Simulation summary

According to r2SCAN meta-GGA, irarsite (IrAsS) (space group P2$_{1}$3, cubic) has a Debye mean of the sound speeds of 3.84 km/s, a highest sound speed in any direction of 6.29 km/s, a lowest sound speed in any direction of 3.16 km/s, an acoustic impedance of a polycrystal of 59.2 MRayl and a least lattice thermal conductivity at 300 K by Cahill's model of 0.97 W/(m K).

According to r2SCAN+rVV10, AlGePo (space group R-3m) has a net magnetic moment of 0.00 μB per atom.

At the r2SCAN meta-GGA level, Hg$_{7}$Sb$_{2}$OF$_{14}$ (space group P1, triclinic) shows a density of 6.78 g/cm³, an energy above competing phases of 13 meV/atom and a cohesive energy of 2.76 eV/atom.

At the anisotropic Eliashberg theory in PBEsol level, Zr$_{6}$BiSb (space group Pm-3, cubic) shows a superconducting temperature by anisotropic Eliashberg theory of 12.2 K.